{"compound": "bare ruthenium(0001)", "system": "dicarbonyl(cyclopentadienyl)(ethyl)ruthenium adsorbed on a full inhibitor layer of aniline (bound by aniline → C6H6N* + ½ H2; 1.9 per nm²), 1.57 nm² supercell, gas pressure 10 Pa", "method": "transition-state theory on rev-vdW-DF2//r²SCAN+rVV10", "remark": "not checked against measurements; with estimated vibrations", "log₁₀ of the equilibrium fractional surface coverage of the undissociated molecule at 250 °C, reactions excluded": -1.2}
{"compound": "amorphous HfO2 film surface with an areal OH density of 6.7/nm²", "system": "bis(ethylcyclopentadienyl)ruthenium adsorbed on a full inhibitor layer of butanethiol (bound by BuSH + OH* → C4H9S* + H2O; 3.3 per nm²), 1.19 nm² supercell, gas pressure 10 Pa", "method": "transition-state theory on rev-vdW-DF2//r²SCAN+rVV10", "remark": "not checked against measurements; one patch of a glass that a learned potential made; with estimated vibrations", "log₁₀ of the equilibrium fractional surface coverage of the undissociated molecule at 250 °C, reactions excluded": -8.5}
{"compound": "bare copper(111)", "system": "(diisopropylamino)silane adsorbed on a full inhibitor layer of aniline (bound by aniline → C6H6N* + ½ H2; 5.4 per nm²), 1.48 nm² supercell, gas pressure 10 Pa", "method": "transition-state theory on rev-vdW-DF2//r²SCAN+rVV10", "remark": "not checked against measurements; with estimated vibrations", "log₁₀ of the equilibrium fractional surface coverage of the undissociated molecule at 250 °C, reactions excluded": -10.6}
{"compound": "amorphous Si3N4 with surface densities of 4.3 NH2 and 4.3 NH per nm²", "system": "(2,4-dimethylpentadienyl)(ethylcyclopentadienyl)ruthenium adsorbed, 1.16 nm² supercell, gas pressure 10 Pa", "method": "transition-state theory on r²SCAN+rVV10", "remark": "not checked against measurements; one patch of a glass that a learned potential made; the slab has a lower form", "log₁₀ of the equilibrium fractional surface coverage of the undissociated molecule at 250 °C, reactions excluded": -5.8}
{"compound": "bare TiN(100)", "system": "GaCl3 adsorbed, 1.16 nm² cell, gas at 10 Pa", "method": "transition-state theory on optB88-vdW//r²SCAN+rVV10", "remark": "not checked against measurements; the adsorbed molecule has a nearly broken bond", "log₁₀ of the equilibrium fractional surface coverage of the undissociated molecule at 250 °C, reactions excluded": 0.0}
{"compound": "amorphous Ta2O5 film surface with an areal OH density of 4.7/nm²", "system": "tricarbonyl(cycloheptatriene)molybdenum adsorbed, 1.27 nm² supercell, gas pressure 10 Pa", "method": "transition-state theory on rev-vdW-DF2//r²SCAN+rVV10", "remark": "not checked against measurements; one patch of a glass that a learned potential made; the slab has a lower form", "log₁₀ of the equilibrium fractional surface coverage of the undissociated molecule at 250 °C, reactions excluded": -3.9}
{"compound": "amorphous SiO2 film surface with an areal OH density of 4.1/nm²", "system": "tetrakis(dimethylamido)hafnium adsorbed on a full inhibitor layer of trimethoxy(phenyl)silane (bound by SiPh(OMe)3 + H* → SiC8H11O2* + CH4O; 2.1 per nm²), 1.45 nm² supercell, gas pressure 10 Pa", "method": "transition-state theory on r²SCAN+rVV10", "remark": "not checked against measurements; one patch of a glass that a learned potential made; the slab has a lower form; with estimated vibrations", "log₁₀ of the equilibrium fractional surface coverage of the undissociated molecule at 250 °C, reactions excluded": -7.7}
{"compound": "bare W(110)", "system": "HfI4 adsorbed on a full inhibitor layer of trimethoxy(propyl)silane (bound by Si(nPr)(OMe)3 → SiC5H13O2* + CH2O* + ½ H2; 2.0 per nm²), 1.48 nm² cell, gas at 10 Pa", "method": "transition-state theory on r²SCAN+rVV10", "remark": "not checked against measurements; with estimated vibrations", "log₁₀ of the equilibrium fractional surface coverage of the undissociated molecule at 250 °C, reactions excluded": -8.0}
{"compound": "hydroxylated m-ZrO2(-111) with 4.5 bridging OH/nm²", "system": "HfCl4 adsorbed, 1.33 nm² supercell, gas pressure 10 Pa", "method": "transition-state theory on HSE06-D3(BJ)//r²SCAN+rVV10", "remark": "not checked against measurements; includes a rearrangement of the surface", "log₁₀ of the equilibrium fractional surface coverage of the undissociated molecule at 250 °C, reactions excluded": 0.0}
{"compound": "a-WO3 with 4.1 OH/nm² (W native oxide model)", "system": "tricarbonyl(trimethylenemethane)ruthenium adsorbed, 1.46 nm² supercell, gas pressure 10 Pa", "method": "transition-state theory on HSE06-D3(BJ)//r²SCAN+rVV10", "remark": "not checked against measurements; one patch of a glass that a learned potential made", "log₁₀ of the equilibrium fractional surface coverage of the undissociated molecule at 250 °C, reactions excluded": -7.9}
{"compound": "amorphous TiO2 film surface with an areal OH density of 4.1/nm²", "system": "tricarbonyl(2,3-dimethylbutadiene)ruthenium adsorbed, 1.46 nm² supercell, gas pressure 10 Pa", "method": "transition-state theory on HSE06-D3(BJ)//r²SCAN+rVV10", "remark": "not checked against measurements; one patch of a glass that a learned potential made", "log₁₀ of the equilibrium fractional surface coverage of the undissociated molecule at 250 °C, reactions excluded": -3.6}
{"compound": "bare Mo(110)", "system": "MoO2Cl2 adsorbed on a full inhibitor layer of N,N-dimethylaniline (bound by PhNMe2 → C8H10N* + ½ H2; 2.0 per nm²), 1.54 nm² cell, gas at 10 Pa", "method": "transition-state theory on rev-vdW-DF2//r²SCAN+rVV10", "remark": "not checked against measurements; with estimated vibrations", "log₁₀ of the equilibrium fractional surface coverage of the undissociated molecule at 400 °C, reactions excluded": 0.0}
{"compound": "bare amorphous Al2O3", "system": "tetrakis(ethylmethylamido)hafnium adsorbed, 1.11 nm² cell, gas at 10 Pa", "method": "transition-state theory on ωB97M-V//r²SCAN+rVV10", "remark": "not checked against measurements; crowded by its periodic images; includes a rearrangement of the surface; one patch of a glass that a learned potential made", "log₁₀ of the equilibrium fractional surface coverage of the undissociated molecule at 250 °C, reactions excluded": 0.0}